compound & system & functional & remark & result \\
\hline
amorphous InGaZnO4 & O atom (bonded to 2 Ga and 2 Zn; 3.36 Å from the defect) at an O vacancy (charge +2; the missing O was bonded to 2 Ga and 1 Zn; nearest metals Ga at 2.3 Å, Zn at 2.4 Å, Ga at 2.4 Å, Ga at 3.1 Å and In at 3.5 Å) & r2SCAN & not checked against measurements; a learned potential made the glass; without the cell's charged background, about 0.2 eV higher per unit of positive charge; with the core hole its sign may differ & initial-state O 1s binding energy relative to the average for oxygen in the defect-free film 1.00 eV; change in the atom's initial-state O 1s binding energy on introducing the defect 0.30 eV \\
clean ruthenium (0001) surface & reaction Hf(NMe2)4 → Hf(NMe2)3* + NMe2* (Hf(NMe2)4 = tetrakis(dimethylamido)hafnium) at a full inhibitor layer of acetic acid (bound by AcOH → C2H3O2* + ½ H2; 7.6 per nm²), less one molecule per cell,, 1.57 nm² cell & rev-vdW-DF2//r2SCAN+rVV10 & not checked against measurements; a surface atom is drawn up, over an unknown barrier; from a constrained structure, not a true saddle & saddle-point energy relative to the isolated reactants 4.79 eV; ETS − EIS, with the adsorbed state as initial state (IS) 5.30 eV; transition-state energy difference between the inhibited and uninhibited surfaces (inhibited − uninhibited, each at its best site) 7.35 eV \\
gas-phase ligand exchange Al(CH3CH(CH3)O)(CH3)2 + AlH3 → AlH(CH3CH(CH3)O)(CH3) + AlH2(CH3) & - & collision-limit rate theory on ωB97M-V//ωB97X-D3(BJ) & not checked against measurements; no saddle was found, and the real rate may be far lower; the pair may be trapped as a complex & common logarithm of an upper bound on the second-order rate coefficient in cm³ molecule⁻¹ s⁻¹ at 100 °C in the infinite-pressure limit -9.5; common logarithm of an upper bound on the second-order rate coefficient in cm³ molecule⁻¹ s⁻¹ at 200 °C in the infinite-pressure limit -9.4; common logarithm of an upper bound on the second-order rate coefficient in cm³ molecule⁻¹ s⁻¹ at 300 °C in the infinite-pressure limit -9.4; common logarithm of an upper bound on the second-order rate coefficient in cm³ molecule⁻¹ s⁻¹ at 400 °C in the infinite-pressure limit -9.3 \\
α-cristobalite SiO2(101) with a single-silanol surface concentration of 4.9 × 10¹⁴ cm⁻² & reaction O-AlMe2* + OH → O-AlMe(CH2)* + H2O (hydrogen abstraction by a radical; following O-H* + AlMe3 → O-AlMe2* + CH4; the grafted Al is bonded to one O and one OH of the surface), 1.63 nm² cell & r2SCAN+rVV10 & - & reaction-induced change in the cell's outward surface dipole, with any gaseous byproduct removed, relative to the surface before the step 0.03 e Å \\
diamond cubic Si & complex formed by a Ge substitutional and a Ge substitutional, charge 0, atom: Si with 3 Si at 2.35 Å and 1 Ge at 2.39 Å, 2.4 Å from the defect & r2SCAN ΔSCF & such values missed their lab check; one k-point can split like atoms by about 0.3 eV; the frozen core may make Si's shifts 10 to 20% too large & ΔBE(Si 2p) vs. defect-free bulk 0.01 eV; initial-state Si 2p binding-energy shift with respect to the pristine crystal 0.04 eV; final-state relaxation contribution to the Si 2p BE shift from the perfect-lattice value -0.03 eV \\
amorphous HfO2 with 6.7 OH/nm² & acetylacetone (enol) adsorbed, 1.19 nm² cell & transition-state theory on r2SCAN+rVV10 & not checked against measurements; one patch of a glass that a learned potential made & kB T² d ln k_des/dT for molecular desorption at 250 °C 1.28 eV; log10(ν_des / s⁻¹) for desorption of the intact molecule at 250 °C 18.0; base-10 logarithm of the rate constant for desorption of the intact molecule in s⁻¹ at 150 °C 2.7; base-10 logarithm of the rate constant for desorption of the intact molecule in s⁻¹ at 250 °C 5.7; base-10 logarithm of the rate constant for desorption of the intact molecule in s⁻¹ at 350 °C 7.6; base-10 logarithm of the rate constant for desorption of the intact molecule in s⁻¹ at 450 °C 9.0 \\
gaseous RuHCl⁻ & anion of: chlorohydridoruthenium & ωB97M-V//ωB97X-D3(BJ) & - & spin multiplicity of the ground state 4 \\
isolated neutral Na–Sn atom pair & lowest electronic state found, relative to the separate atoms & scalar-relativistic LDA & not checked against measurements & interatomic potential at 0.25 Å 6092.3 eV; interatomic potential at 0.3 Å 4021.2 eV; interatomic potential at 0.35 Å 2803.5 eV; interatomic potential at 0.4 Å 2002.8 eV; interatomic potential at 0.45 Å 1443.8 eV; interatomic potential at 0.5 Å 1058.0 eV \\